DFT results

Q: What does r2SCAN+rVV10 give for a Se vacancy with added 2 F near the interface of amorphous Al2O3 on monolayer WSe2 (1.6 Å inside the WSe2 monolayer, measured from interface 1) (remark: one site in one model; the passivant doesn't stay bonded at the defect; not checked against measurements)?
A: The binding energy (positive if bound) relative to 2 separate atoms of interstitial F 0.1 Å into the amorphous Al2O3 (Fermi level at the CBM of monolayer WSe2) is -0.58 eV.